DFT results

Q: What does HSE06-D3(BJ)//r2SCAN+rVV10 give for the reaction Sn (second layer) + Si (top layer) → Sn (top layer) + Si (second layer) (direct exchange between the top two layers; the two bonded atoms swap places directly, with no adatom or vacancy to help) on Cl/Si(001)-(2×1) with ε∥ = +3.0% (2.51 nm² simulation cell) (remark: not checked against measurements)?
A: The energy change of the reaction is 0.13 eV.

Q: What does GGA-PBEsol give for monoclinic (P21/c) ZrO2 (clamped to the polar phase's (011) plane at -3% biaxial strain, in its own lowest orientation) (remark: not checked against measurements)?
A: The minimum pseudocubic lattice parameter is 5.099 Å, the intermediate pseudo-cubic cell parameter is 5.168 Å and the longest edge of the pseudocubic cell is 5.392 Å.

Task: estimate the transition-state theory on r2SCAN+rVV10 result for the reaction Ru(tmm)(CO)3 → Ru(tmm)(CO)2* + CO (Ru(tmm)(CO)3 = tricarbonyl(trimethylenemethane)ruthenium) at a full inhibitor layer of aniline (bound by aniline + OH* → C6H6N* + H2O; 2.7 per nm²), less one molecule per cell, on amorphous TiO2 with 4.1 OH per nm² (1.46 nm² cell, gas at 10 Pa) (remark: not checked against measurements; an unconfirmed saddle; one patch of a glass that a learned potential made; with estimated vibrations).
Answer: log₁₀ of the net reaction rate per surface site (s⁻¹) at 150 °C, side reactions ignored -11.8, log₁₀ of the net reaction rate per surface site (s⁻¹) at 250 °C, side reactions ignored -9.8 and log₁₀ of the net reaction rate per surface site (s⁻¹) at 350 °C, side reactions ignored -8.3

Q: What does harmonic transition-state theory on r2SCAN+rVV10//rev-vdW-DF2 give for the elementary step Al(CH3CH(CH2)CH3)Cl* → CH3CH(CH2)CH3* + AlCl* on Al3Ta(110) (Al termination) (remark: the same calculation in rev-vdW-DF2 missed its lab check on barriers; no saddle, and the path may rise further)?
A: The log10 k_f(200 °C) in s⁻¹ is 4.8, the log10 k_f(300 °C) in s⁻¹ is 6.3, the log10 k_f(400 °C) in s⁻¹ is 7.4 and the log10 of the reverse rate constant in s⁻¹ at 300 °C, per site at unit coverages is 13.1.